Within LAK with a full core hole on r2SCAN geometries, an O atom (of a hydroxyl; neighbours In at 2.15 Å (which has 6 O), In at 2.17 Å (5 O), In at 2.40 Å (6 O); H at 0.994 Å; 0.99 Å from the defect) at interstitial H (charge +1; as a hydroxyl; nearest metals In at 2.6 Å, Ga at 2.6 Å, In at 2.7 Å, In at 3.1 Å and In at 3.2 Å) in amorphous multicomponent oxide with In, Ga and Zn cations in a mole ratio of 2:1:3 (remark: such values missed their lab check; a learned potential made the glass; includes a lasting rearrangement of the glass) is found to have an O K-edge XANES onset shift (same atom, with defect minus without) of 2.09 eV and an O K-edge XAS spectral centroid relative to that of the same atom in the absence of the defect of 1.20 eV.
An O atom (neighbours In at 2.08 Å (which has 3 O), In at 2.12 Å (5 O), In at 2.26 Å (5 O), In at 2.52 Å (6 O); 2.87 Å from the defect) at an O vacancy (charge 0; the missing O was bonded to 4 In; nearest metals In at 1.4 Å, In at 2.1 Å, In at 2.2 Å, In at 2.5 Å and In at 3.8 Å) in amorphous multicomponent oxide with In, Ga and Zn cations in a mole ratio of 10:1:1 was studied in r2SCAN with a full core hole (remark: such values missed their lab check; a learned potential made the glass; it may ionize in a larger cell), where its O K-edge XANES onset shift (same atom, with defect minus without) equals -0.84 eV and its O K-edge XAS spectral centroid relative to that of the same atom in the absence of the defect equals -0.24 eV.
Within r2SCAN with half a core hole, an O atom (neighbours Ga at 1.85 Å (which has 4 O), Ga at 1.89 Å (4 O), Ga at 1.98 Å (5 O), In at 2.49 Å (6 O); 2.43 Å from the defect) at an O vacancy (charge +2; the missing O was bonded to 1 In, 2 Ga and 1 Zn; nearest metals In at 2.0 Å, Ga at 2.3 Å, Zn at 2.4 Å, Ga at 2.4 Å and In at 2.7 Å) in amorphous multicomponent oxide with In, Ga and Zn cations in a mole ratio of 1:3:2 (remark: such values missed their lab check; a learned potential made the glass; includes a lasting rearrangement of the glass) is found to have an O K-edge XANES onset shift (same atom, with defect minus without) of 0.41 eV and an O K-edge XAS spectral centroid relative to that of the same atom in the absence of the defect of -0.39 eV.
Within r2SCAN with a full core hole, an O atom (of a hydroxyl; neighbours Zn at 2.04 Å (which has 6 O), Zn at 2.06 Å (4 O), In at 2.24 Å (6 O); H at 0.975 Å; 0.98 Å from the defect) at interstitial H (charge +1; as a hydroxyl; nearest metals Zn at 2.4 Å, Zn at 2.5 Å, Ga at 2.6 Å, In at 2.8 Å and Zn at 2.8 Å) in amorphous InGaZnO4 (cooled at 270 K/ps) (remark: such values missed their lab check; a learned potential made the glass; includes a lasting rearrangement of the glass) is found to have an O K-edge XANES onset shift (same atom, with defect minus without) of 1.94 eV and an O K-edge XAS spectral centroid relative to that of the same atom in the absence of the defect of 0.88 eV.
An O atom (neighbours Ga at 1.86 Å (which has 4 O), Ga at 1.91 Å (4 O), Ga at 2.03 Å (4 O); 1.69 Å from the defect) at an O vacancy (charge +2; the missing O was bonded to 3 Ga; nearest metals Ga at 2.2 Å, Ga at 2.3 Å, Ga at 2.3 Å, Ga at 3.4 Å and In at 3.4 Å) in a-InGaO (In:Ga = 1:5) was studied in r2SCAN with a full core hole (remark: such values missed their lab check; a learned potential made the glass), where its O K-edge XANES onset shift (same atom, with defect minus without) equals 0.33 eV and its O K-edge XAS spectral centroid relative to that of the same atom in the absence of the defect equals -0.33 eV.
Within r2SCAN with a full core hole, an O atom (neighbours Zn at 1.94 Å (which has 4 O), Zn at 1.95 Å (4 O), Zn at 1.97 Å (3 O), Zn at 2.01 Å (3 O); 2.65 Å from the defect) at an O vacancy (charge 0; the missing O was bonded to 4 Zn; nearest metals Zn at 1.5 Å, Zn at 1.8 Å, Zn at 2.0 Å, Zn at 2.4 Å and Zn at 3.2 Å) in amorphous In-Zn oxide (In:Zn = 1:5) (remark: such values missed their lab check; a learned potential made the glass) is found to have an O K-edge XANES onset shift (same atom, with defect minus without) of -0.17 eV and an O K-edge XAS spectral centroid relative to that of the same atom in the absence of the defect of -0.10 eV.
Within r2SCAN with half a core hole, an O atom (of a hydroxyl; neighbours Zn at 1.98 Å (which has 4 O), In at 2.10 Å (5 O); H at 0.973 Å; 0.97 Å from the defect) at interstitial H (charge +1; as a hydroxyl; nearest metals Zn at 2.4 Å, In at 2.6 Å, In at 2.7 Å, In at 2.8 Å and In at 3.4 Å) in amorphous multicomponent oxide with In, Ga and Zn cations in a mole ratio of 3:1:1 (remark: such values missed their lab check; a learned potential made the glass) is found to have an O K-edge XANES onset shift (same atom, with defect minus without) of 2.46 eV and an O K-edge XAS spectral centroid relative to that of the same atom in the absence of the defect of 1.32 eV.
An O atom (neighbours Ga at 1.82 Å (which has 3 O), Zn at 1.97 Å (4 O), In at 2.26 Å (6 O); 1.74 Å from the defect) at an O vacancy (charge 0; the missing O was bonded to 1 In, 1 Ga and 1 Zn; nearest metals Ga at 1.4 Å, Zn at 2.0 Å, In at 2.0 Å, In at 3.3 Å and Zn at 3.4 Å) in amorphous multicomponent oxide with In, Ga and Zn cations in a mole ratio of 2:3:1 was studied in LAK with a full core hole on r2SCAN geometries (remark: such values missed their lab check; a learned potential made the glass), where its O K-edge XANES onset shift (same atom, with defect minus without) equals 0.39 eV and its O K-edge XAS spectral centroid relative to that of the same atom in the absence of the defect equals 0.38 eV.
Within LAK with a full core hole on r2SCAN geometries, an O atom (neighbours Ga at 1.82 Å (which has 4 O), Ga at 1.85 Å (4 O), In at 2.30 Å (4 O); 3.62 Å from the defect) at an O vacancy (charge 0; the missing O was bonded to 1 In and 3 Ga; nearest metals Ga at 1.4 Å, In at 2.0 Å, Ga at 2.3 Å, Ga at 2.6 Å and Ga at 3.5 Å) in amorphous multicomponent oxide with In, Ga and Zn cations in a mole ratio of 1:2:1 (remark: such values missed their lab check; a learned potential made the glass) is found to have an O K-edge XANES onset shift (same atom, with defect minus without) of -0.41 eV and an O K-edge XAS spectral centroid relative to that of the same atom in the absence of the defect of -0.07 eV.
An O atom (neighbours Ga at 1.82 Å (which has 4 O), Ga at 1.93 Å (5 O), Zn at 2.01 Å (4 O); 1.91 Å from the defect) at an O vacancy (charge +2; the missing O was bonded to 2 Ga and 1 Zn; nearest metals Zn at 2.1 Å, Ga at 2.1 Å, Ga at 2.5 Å, Ga at 3.1 Å and Ga at 3.7 Å) in a-GaZnO (Ga:Zn = 1:1) was studied in LAK with a full core hole on r2SCAN geometries (remark: such values missed their lab check; a learned potential made the glass; includes a lasting rearrangement of the glass), where its O K-edge XANES onset shift (same atom, with defect minus without) equals -0.12 eV and its O K-edge XAS spectral centroid relative to that of the same atom in the absence of the defect equals -0.02 eV.
Within r2SCAN with half a core hole, an O atom (of a hydroxyl; neighbours Ga at 1.98 Å (which has 4 O), Zn at 2.26 Å (5 O), In at 2.28 Å (6 O); H at 1.016 Å; 1.02 Å from the defect) at interstitial H (charge +1; as a hydroxyl; nearest metals Ga at 2.3 Å, Zn at 2.5 Å, In at 2.7 Å, Ga at 2.7 Å and Zn at 2.8 Å) in amorphous multicomponent oxide with In, Ga and Zn cations in a mole ratio of 2:1:1 (remark: such values missed their lab check; a learned potential made the glass) is found to have an O K-edge XANES onset shift (same atom, with defect minus without) of 1.87 eV and an O K-edge XAS spectral centroid relative to that of the same atom in the absence of the defect of 1.47 eV.
Within r2SCAN with a full core hole, an O atom (of a hydroxyl; neighbours Ga at 1.97 Å (which has 4 O), In at 2.16 Å (5 O), Zn at 2.35 Å (5 O); H at 0.994 Å; 0.99 Å from the defect) at interstitial H (charge +1; as a hydroxyl; nearest metals Ga at 2.3 Å, In at 2.5 Å, Ga at 2.8 Å, In at 2.9 Å and Zn at 3.0 Å) in amorphous multicomponent oxide with In, Ga and Zn cations in a mole ratio of 5:1:3 (remark: such values missed their lab check; a learned potential made the glass; includes a lasting rearrangement of the glass) is found to have an O K-edge XANES onset shift (same atom, with defect minus without) of 1.55 eV and an O K-edge XAS spectral centroid relative to that of the same atom in the absence of the defect of 1.07 eV.
An O atom (of a hydroxyl; neighbours Ga at 1.85 Å (which has 4 O), Ga at 1.93 Å (5 O); H at 1.021 Å; 1.02 Å from the defect) at interstitial H (charge +1; as a hydroxyl; nearest metals Ga at 2.3 Å, Ga at 2.3 Å, Ga at 2.5 Å, Ga at 2.5 Å and Ga at 3.1 Å) in Ga₂O₃ in the amorphous state was studied in LAK with a full core hole on r2SCAN geometries (remark: such values missed their lab check; a learned potential made the glass), where its O K-edge XANES onset shift (same atom, with defect minus without) equals 1.45 eV and its O K-edge XAS spectral centroid relative to that of the same atom in the absence of the defect equals 1.22 eV.
An O atom (of a hydroxyl; neighbours Zn at 2.01 Å (which has 4 O), Ga at 2.03 Å (5 O), Zn at 2.12 Å (4 O); H at 0.992 Å; 0.99 Å from the defect) at interstitial H (charge +1; as a hydroxyl; nearest metals Ga at 2.4 Å, Zn at 2.4 Å, Zn at 2.6 Å, In at 2.6 Å and In at 2.7 Å) in amorphous multicomponent oxide with In, Ga and Zn cations in a mole ratio of 3:2:1 was studied in r2SCAN with a full core hole (remark: such values missed their lab check; a learned potential made the glass), where its O K-edge XANES onset shift (same atom, with defect minus without) equals 1.84 eV and its O K-edge XAS spectral centroid relative to that of the same atom in the absence of the defect equals 1.22 eV.
Within r2SCAN with a full core hole, an O atom (neighbours In at 2.06 Å (which has 5 O), In at 2.12 Å (6 O), In at 2.15 Å (6 O); 3.86 Å from the defect) at an O vacancy (charge +2; the missing O was bonded to 4 In; nearest metals In at 2.1 Å, In at 2.1 Å, In at 2.6 Å, In at 3.0 Å and In at 3.5 Å) in amorphous In2O3 (remark: such values missed their lab check; a learned potential made the glass) is found to have an O K-edge XANES onset shift (same atom, with defect minus without) of -0.21 eV and an O K-edge XAS spectral centroid relative to that of the same atom in the absence of the defect of 0.29 eV.
An O atom (neighbours Zn at 1.93 Å (which has 4 O), Zn at 1.97 Å (4 O), Zn at 1.97 Å (4 O), In at 2.20 Å (5 O); 2.74 Å from the defect) at an O vacancy (charge 0; the missing O was bonded to 2 In and 2 Zn; nearest metals Zn at 1.7 Å, In at 2.1 Å, In at 2.1 Å, Zn at 2.7 Å and Zn at 3.3 Å) in a-InZnO (In:Zn = 1:2) was studied in r2SCAN with half a core hole (remark: such values missed their lab check; a learned potential made the glass; it may ionize in a larger cell), where its O K-edge XANES onset shift (same atom, with defect minus without) equals -0.72 eV and its O K-edge XAS spectral centroid relative to that of the same atom in the absence of the defect equals -0.35 eV.
Within r2SCAN with half a core hole, an O atom (neighbours Ga at 1.87 Å (which has 5 O), Ga at 1.95 Å (6 O), Ga at 1.98 Å (5 O), Ga at 2.34 Å (4 O); 3.74 Å from the defect) at an O vacancy (charge 0; the missing O was bonded to 3 Ga; nearest metals Ga at 1.5 Å, Ga at 1.6 Å, Ga at 2.2 Å, Ga at 3.1 Å and Zn at 3.5 Å) in a-GaZnO (Ga:Zn = 5:1) (remark: such values missed their lab check; a learned potential made the glass) is found to have an O K-edge XANES onset shift (same atom, with defect minus without) of -0.58 eV and an O K-edge XAS spectral centroid relative to that of the same atom in the absence of the defect of -0.33 eV.
An O atom (neighbours In at 2.09 Å (which has 4 O), In at 2.13 Å (4 O), In at 2.26 Å (6 O), In at 2.34 Å (6 O); 2.61 Å from the defect) at an O vacancy (charge +2; the missing O was bonded to 3 In and 1 Zn; nearest metals Zn at 2.5 Å, In at 2.6 Å, In at 2.7 Å, In at 2.7 Å and In at 3.0 Å) in a-InZnO (In:Zn = 5:1) was studied in r2SCAN with half a core hole (remark: such values missed their lab check; a learned potential made the glass), where its O K-edge XANES onset shift (same atom, with defect minus without) equals -0.41 eV and its O K-edge XAS spectral centroid relative to that of the same atom in the absence of the defect equals -0.27 eV.
An O atom (of a hydroxyl; neighbours Ga at 1.85 Å (which has 4 O), In at 2.22 Å (6 O); H at 0.969 Å; 0.97 Å from the defect) at interstitial H (charge +1; as a hydroxyl; nearest metals Ga at 2.5 Å, In at 2.7 Å, Ga at 2.8 Å, In at 3.1 Å and Ga at 3.2 Å) in amorphous In-Ga-Zn oxide (In:Ga:Zn = 1:4:1) was studied in r2SCAN with half a core hole (remark: such values missed their lab check; a learned potential made the glass), where its O K-edge XANES onset shift (same atom, with defect minus without) equals 2.33 eV and its O K-edge XAS spectral centroid relative to that of the same atom in the absence of the defect equals 1.34 eV.
An O atom (neighbours Ga at 1.91 Å (which has 4 O), Zn at 2.02 Å (4 O), Zn at 2.15 Å (4 O), In at 2.18 Å (5 O); 2.38 Å from the defect) at an O vacancy (charge +2; the missing O was bonded to 1 In, 1 Ga and 2 Zn; nearest metals Ga at 2.1 Å, Zn at 2.4 Å, In at 2.6 Å, Zn at 2.8 Å and In at 3.1 Å) in amorphous In-Ga-Zn oxide (In:Ga:Zn = 2:1:2) was studied in r2SCAN with a full core hole (remark: such values missed their lab check; a learned potential made the glass; includes a lasting rearrangement of the glass), where its O K-edge XANES onset shift (same atom, with defect minus without) equals 0.36 eV and its O K-edge XAS spectral centroid relative to that of the same atom in the absence of the defect equals -0.11 eV.
An O atom (neighbours In at 2.17 Å (which has 5 O), In at 2.18 Å (4 O), In at 2.26 Å (6 O), In at 2.30 Å (6 O); 3.77 Å from the defect) at an O vacancy (charge 0; the missing O was bonded to 2 In and 1 Zn; nearest metals In at 1.5 Å, In at 1.9 Å, Zn at 2.1 Å, Zn at 3.6 Å and In at 3.6 Å) in a-InZnO (In:Zn = 2:1) was studied in r2SCAN with a full core hole (remark: such values missed their lab check; a learned potential made the glass; includes a lasting rearrangement of the glass), where its O K-edge XANES onset shift (same atom, with defect minus without) equals -0.03 eV and its O K-edge XAS spectral centroid relative to that of the same atom in the absence of the defect equals -0.08 eV.
An O atom (neighbours In at 2.18 Å (which has 5 O), In at 2.26 Å (5 O), In at 2.31 Å (6 O), In at 2.35 Å (5 O); 2.15 Å from the defect) at an O vacancy (charge +2; the missing O was bonded to 2 In and 1 Zn; nearest metals Zn at 1.9 Å, In at 1.9 Å, In at 2.3 Å, In at 3.1 Å and In at 3.2 Å) in amorphous multicomponent oxide with In, Ga and Zn cations in a mole ratio of 4:1:1 was studied in r2SCAN with half a core hole (remark: such values missed their lab check; a learned potential made the glass), where its O K-edge XANES onset shift (same atom, with defect minus without) equals 0.01 eV and its O K-edge XAS spectral centroid relative to that of the same atom in the absence of the defect equals -0.38 eV.
An O atom (neighbours Ga at 1.80 Å (which has 4 O), Ga at 1.86 Å (5 O), In at 2.33 Å (6 O); 2.6 Å from the defect) at an O vacancy (charge 0; the missing O was bonded to 3 Ga; nearest metals Ga at 1.6 Å, Ga at 2.0 Å, Ga at 2.1 Å, In at 3.3 Å and Ga at 3.4 Å) in a-InGaO (In:Ga = 1:2) was studied in LAK with a full core hole on r2SCAN geometries (remark: such values missed their lab check; a learned potential made the glass; includes a lasting rearrangement of the glass), where its O K-edge XANES onset shift (same atom, with defect minus without) equals -0.41 eV and its O K-edge XAS spectral centroid relative to that of the same atom in the absence of the defect equals -0.39 eV.
An O atom (neighbours In at 2.03 Å (which has 4 O), In at 2.04 Å (4 O), In at 2.12 Å (6 O); 1.82 Å from the defect) at an O vacancy (charge +2; the missing O was bonded to 3 In and 1 Ga; nearest metals In at 2.3 Å, Ga at 2.4 Å, In at 2.5 Å, In at 3.2 Å and Ga at 3.5 Å) in a-InGaO (In:Ga = 2:1) was studied in LAK with a full core hole on r2SCAN geometries (remark: such values missed their lab check; a learned potential made the glass), where its O K-edge XANES onset shift (same atom, with defect minus without) equals 0.27 eV and its O K-edge XAS spectral centroid relative to that of the same atom in the absence of the defect equals -0.14 eV.